Calculated properties

Crystal & Space group & Theory & Volume [Å³/atom] \\
\hline
Lu6Y4Te15 & C2/m & r2SCAN+D4 & 33.8 \\
ZnBeSiO4 & R3c & r2SCAN meta-GGA & 14.0 \\